DFT results

formula	case	theory	remark	co-adsorption energy of the two reactant molecules (negative if bound) [eV]	relative energy of the separated products (separated reactants = 0) [eV]	ΔE_rxn (separated reactants → separated products, best site found) [eV]	energy change on forming the adsorbed products from the separated reactants [eV]
α-cristobalite SiO2(101) with 4.9 NH2 per nm²	etch step (*O)2Si(OH)2 + H2O(g) + H2O(g) → (*O)Si(OH)3 + *OH + H2O(g) (H2O breaking the Si-O back bond, with a second H2O as the proton's relay; once the site has reacted with 1 H2O), 1.63 nm² slab model	r²SCAN+rVV10	not checked against measurements; the surface is metastable, as it has a lower form	-1.21	0.06	-0.31	-0.71